First-principles data

## α-gallium sesquioxide (R$\bar{3}$c), Ga-site Mn, charge +1, 3 unpaired electrons, no free-carrier scattering, 1e20 defects/cm³, averaged over directions
PBEsol (partly with r2SCAN force constants) + T-matrix and Boltzmann transport results
remark: the same calculation in r2SCAN missed its lab check on dopants that give free carriers; the defect's scattering is probably a little low; leaves out scattering by the defect's spin or reorientation
reduction in lattice thermal conductivity at 300 K: 3.7 %
defect-induced thermal resistivity at 300 K: 2.5 m K/kW

## wurtzite AlN (P63mc), Co on Al's site, charge +2, no free-carrier scattering, 1e20 defects/cm³, averaged over directions
r2SCAN + T-matrix and Boltzmann transport results
remark: this method missed its lab check on dopants that give free carriers; the defect's scattering is probably a little low
reduction in lattice thermal conductivity at 300 K: 48 %
defect-induced thermal resistivity at 300 K: 2.7 m K/kW

## cubic boron monophosphide, Al at an interstitial site, charge +2, 1 unpaired electron, no free-carrier scattering, 1e20 defects/cm³
HSE06 (partly with r2SCAN force constants) + T-matrix and Boltzmann transport results
remark: the same calculation in r2SCAN missed its lab check on dopants that give free carriers; leaves out scattering by the defect's spin or reorientation; from a small supercell, whose images affect the defect strongly; the force constants are rough
reduction in lattice thermal conductivity at 300 K: 56 %
defect-induced thermal resistivity at 300 K: 2.4 m K/kW

## B3 aluminium antimonide, Al-site P, charge +1, 1 unpaired electron, no free-carrier scattering, 1e20 defects/cm³
PBEsol (partly with r2SCAN force constants) + T-matrix and Boltzmann transport results
remark: the same calculation in r2SCAN missed its lab check on dopants that give free carriers; the defect's scattering is probably a little low; leaves out scattering by the defect's spin or reorientation; from a small supercell, whose images affect the defect strongly
reduction in lattice thermal conductivity at 300 K: 45 %
defect-induced thermal resistivity at 300 K: 20 m K/kW

## BN (F-43m), H on N's site, neutral, H relaxed off the site, 1e20 defects/cm³
PBEsol (partly with r2SCAN force constants) + T-matrix and Boltzmann transport results
remark: the same calculation in r2SCAN missed its lab check; from a small supercell, whose images affect the defect strongly; rough, as a distortion around the defect is nearly unstable
reduction in lattice thermal conductivity at 300 K: 69 %
defect-induced thermal resistivity at 300 K: 2.5 m K/kW

## bixbyite diindium trioxide, In-site Fe, S6-symmetric In site, charge +1, 4 unpaired electrons, no free-carrier scattering, 1e20 defects/cm³
PBEsol (partly with r2SCAN force constants) + T-matrix and Boltzmann transport results
remark: the same calculation in r2SCAN missed its lab check on dopants that give free carriers; the defect's scattering is probably a little low; leaves out scattering by the defect's spin or reorientation; the change in the bonds probably reaches beyond the atoms calculated
reduction in lattice thermal conductivity at 300 K: 13 %
defect-induced thermal resistivity at 300 K: 12 m K/kW

## 3C-SiC (F-43m), interstitial Cr, charge +1, 5 unpaired electrons, no free-carrier scattering, 1e20 defects/cm³
r2SCAN + T-matrix and Boltzmann transport results
remark: this method missed its lab check on dopants that give free carriers; the defect's scattering is probably a little low; leaves out scattering by the defect's spin or reorientation; may not be converged in the phonon mesh
reduction in lattice thermal conductivity at 300 K: 56 %
defect-induced thermal resistivity at 300 K: 2.5 m K/kW